Calculated properties

chalcopyrite MgSiAs2 [I-42d], Se substituting for Si, 1 in 8; HISS; calculated highest occupied to lowest unoccupied eigenvalue gap: 0.642 eV
Sc7NiI12 [R-3]; HSE06 hybrid DFT; calculated highest occupied to lowest unoccupied eigenvalue gap: 1.042 eV; largest single-site spin moment (m_max): 0.694 μB